[GGA-PBEsol] MgNiZn (space group Imma), at 3 GPa: lattice parameter a = 4.867 angstrom, cell length b = 5.021 angstrom, lattice parameter c = 6.717 angstrom, ρ = 6.004 g/cc, avg. NN distance r_NN = 2.537 angstrom, shortest Ni nearest-neighbour distance = 2.424 angstrom
[GGA-PBEsol] CoSe (space group P63/mmc), +0.5% uniaxial strain along [0001]: lattice parameter a = 3.550 angstrom, lattice parameter c = 5.140 angstrom, ρ = 8.166 g/cc, avg. NN distance r_NN = 2.419 angstrom, shortest Co nearest-neighbour distance = 2.419 angstrom, maximum distance from Co to its first-shell neighbors = 2.570 angstrom; vs measured: unstrained CoSe (NiAs type, P63/mmc): density 7.65 g/cm³; unstrained CoSe (freboldite, P63/mmc): a = 3.61, c = 5.28 Å
[GGA-PBEsol] In3GaN4 (space group P2/m, monoclinic): lattice parameter a = 5.590 angstrom, cell length b = 3.221 angstrom, lattice parameter c = 10.69 angstrom, ρ = 8.235 g/cc, avg. NN distance r_NN = 2.237 angstrom, interaxial angle β in the conventional cell = 100.1 °
[GGA-PBE] ZrTiSi2 (space group Pmn2_1, orthorhombic): lattice parameter a = 3.728 angstrom, cell length b = 6.771 angstrom, lattice parameter c = 5.183 angstrom, ρ = 4.957 g/cc, avg. NN distance r_NN = 2.545 angstrom, shortest Zr nearest-neighbour distance = 2.704 angstrom
[rev-vdW-DF2] MoReSe4 (space group P-6m2, hexagonal): lattice parameter a = 3.306 angstrom, lattice parameter c = 12.85 angstrom, ρ = 8.162 g/cc, avg. NN distance r_NN = 2.537 angstrom, shortest Se nearest-neighbour distance = 2.532 angstrom, maximum distance from Se to its first-shell neighbors = 2.542 angstrom
[GGA-PBEsol] MgZn2O3 (space group Imm2): lattice parameter a = 3.239 angstrom, cell length b = 9.676 angstrom, lattice parameter c = 4.536 angstrom, ρ = 4.745 g/cc, avg. NN distance r_NN = 1.969 angstrom, shortest O nearest-neighbour distance = 1.962 angstrom
[GGA-PBE] NbMo2CrN4 (space group P2/m), -1.5% biaxial strain in the (100) plane: lattice parameter a = 4.984 angstrom, cell length b = 2.822 angstrom, lattice parameter c = 5.503 angstrom, ρ = 8.429 g/cc, avg. NN distance r_NN = 2.114 angstrom, shortest Cr nearest-neighbour distance = 2.081 angstrom
[GGA-PBEsol] cubic LaAlO3 (space group Pm-3m), -3% uniaxial strain along [111]: lattice parameter a = 3.750 angstrom, ρ = 6.743 g/cc, avg. NN distance r_NN = 2.024 angstrom, shortest O nearest-neighbour distance = 1.875 angstrom, maximum distance from O to its first-shell neighbors = 1.875 angstrom, mean lateral strain ε_lat = 0.624 %; vs measured: unstrained LaAlO3 (cubic, Pm-3m): a = 3.792 Å (cubic cell); unstrained LaAlO3 (pseudocubic perovskite, R-3c): density 6.51 g/cm³ (single crystal, 298 K)
[GGA-PBE] ilmenite TiFeO3 (space group R-3, rhombohedral), -2.4% biaxial strain in the (0001) plane: lattice parameter a = 4.962 angstrom, lattice parameter c = 14.43 angstrom, ρ = 4.913 g/cc, avg. NN distance r_NN = 1.916 angstrom, shortest O nearest-neighbour distance = 1.885 angstrom, maximum distance from O to its first-shell neighbors = 2.140 angstrom; vs measured: unstrained TiFeO3 (ilmenite, R-3): a = 5.082, c = 14.027 Å, density 4.7 g/cm³ (from specific gravity)
[GGA-PBE] TiCoGe (space group P-62m, hexagonal): lattice parameter a = 6.172 angstrom, lattice parameter c = 3.757 angstrom, ρ = 7.211 g/cc, avg. NN distance r_NN = 2.468 angstrom, shortest Co nearest-neighbour distance = 2.389 angstrom, maximum distance from Co to its first-shell neighbors = 2.980 angstrom; vs measured: a = 6.222, c = 3.727 Å (Fe2P type, hexagonal, X-ray diffraction)
[GGA-PBE] SnGeSc4Te8 (space group C222, orthorhombic): lattice parameter a = 8.445 angstrom, cell length b = 11.87 angstrom, lattice parameter c = 8.450 angstrom, ρ = 5.458 g/cc, avg. NN distance r_NN = 2.907 angstrom, shortest Ge nearest-neighbour distance = 2.907 angstrom
[GGA-PBEsol] nickel oxide (space group R-3m, rhombohedral): lattice parameter a = 2.923 angstrom, lattice parameter c = 7.091 angstrom, ρ = 7.093 g/cc, avg. NN distance r_NN = 2.060 angstrom; vs measured: a = 4.18 Å (NaCl type, rhombohedrally distorted), density 6.79 g/cm³ (trigonal, 296 K, X-ray density)
[GGA-PBEsol] CV2 (space group P-3m1, trigonal), +0.75% biaxial strain in the (0001) plane: lattice parameter a = 2.881 angstrom, lattice parameter c = 4.463 angstrom, ρ = 5.895 g/cc, avg. NN distance r_NN = 2.010 angstrom, shortest C nearest-neighbour distance = 2.010 angstrom, maximum distance from C to its first-shell neighbors = 2.010 angstrom; vs measured: unstrained CV2 (Mo2C type, P-3m1): a = 2.9, c = 4.587 Å, density 5.75 g/cm³ (x-ray)
[GGA-PBE] NiCu7 (space group Cmmm), at 16 GPa: lattice parameter a = 4.990 angstrom, cell length b = 6.991 angstrom, lattice parameter c = 4.989 angstrom, ρ = 9.608 g/cc, avg. NN distance r_NN = 2.481 angstrom, shortest Ni nearest-neighbour distance = 2.479 angstrom
[GGA-PBEsol] Nb5MoN6 (space group P-6m2, hexagonal), -1.6% biaxial strain in the (0001) plane: lattice parameter a = 2.879 angstrom, lattice parameter c = 17.17 angstrom, ρ = 8.686 g/cc, avg. NN distance r_NN = 2.187 angstrom, shortest N nearest-neighbour distance = 2.162 angstrom, maximum distance from N to its first-shell neighbors = 2.204 angstrom
[GGA-PBE] Hf3Se5S, sheet: lattice parameter a = 6.491 angstrom, avg. NN distance r_NN = 2.627 angstrom, vertical height h between the lowest and highest atoms = 3.179 angstrom, shortest S nearest-neighbour distance = 2.551 angstrom, maximum distance from S to its first-shell neighbors = 2.551 angstrom
[GGA-PBE] Er4Mn7Si6 (space group Im-3m, cubic): lattice parameter a = 8.205 angstrom
[r2SCAN+D3(BJ)] Mo4SSe7 (space group P3m1, trigonal): lattice parameter a = 3.285 angstrom, lattice parameter c = 25.83 angstrom, ρ = 6.665 g/cc, avg. NN distance r_NN = 2.506 angstrom, shortest Se nearest-neighbour distance = 2.522 angstrom, maximum distance from Se to its first-shell neighbors = 2.530 angstrom
[GGA-PBE] CrFeGa2 (space group P4/mmm, tetragonal): lattice parameter a = 2.980 angstrom, lattice parameter c = 6.024 angstrom, ρ = 7.674 g/cc, avg. NN distance r_NN = 2.553 angstrom, shortest Cr nearest-neighbour distance = 2.671 angstrom, maximum distance from Cr to its first-shell neighbors = 3.012 angstrom
[GGA-PBEsol] Ni4SiGe3 (space group Pm, monoclinic), -2.4% biaxial strain in the (100) plane: lattice parameter a = 5.408 angstrom, cell length b = 3.350 angstrom, lattice parameter c = 5.538 angstrom, ρ = 7.956 g/cc, avg. NN distance r_NN = 2.307 angstrom, shortest Si nearest-neighbour distance = 2.257 angstrom
[PBE+D3(BJ)] LaNbS4 (space group Cm), at 1 GPa: lattice parameter a = 11.30 angstrom, cell length b = 3.582 angstrom, lattice parameter c = 6.701 angstrom, ρ = 4.553 g/cc, avg. NN distance r_NN = 2.493 angstrom, shortest Nb nearest-neighbour distance = 2.382 angstrom
[GGA-PBEsol] HfZr2TiO8 (space group P-42m, tetragonal), at 7.5 GPa: lattice parameter a = 4.994 angstrom, lattice parameter c = 4.985 angstrom, ρ = 7.169 g/cc, avg. NN distance r_NN = 1.977 angstrom
[r²SCAN] HfTiNb2N4 (space group P2/m, monoclinic), -0.75% biaxial strain in the (001) plane: lattice parameter a = 5.313 angstrom, cell length b = 3.081 angstrom, lattice parameter c = 5.463 angstrom, ρ = 9.194 g/cc, avg. NN distance r_NN = 2.165 angstrom, shortest Hf nearest-neighbour distance = 2.175 angstrom
[GGA-PBE] Al3GaAs4 (space group P-43m, cubic), +4.5% biaxial strain in the (111) plane: lattice parameter a = 5.880 angstrom, ρ = 3.688 g/cc, avg. NN distance r_NN = 2.490 angstrom, shortest Ga nearest-neighbour distance = 2.503 angstrom, maximum distance from Ga to its first-shell neighbors = 2.580 angstrom, strain along the (111) plane normal = -1.994 %